First-principles data

We ran DFT-LDA on Bi<sub>4</sub>TeS<sub>5</sub> (Pmn2<sub>1</sub>) (remark: doubtful: it includes the strain energy of another functional's geometry) and found that its mixing enthalpy with respect to Pnma Bi<sub>2</sub>S<sub>3</sub> and Pnma Bi<sub>2</sub>Te<sub>3</sub> is 32.79 meV per atom.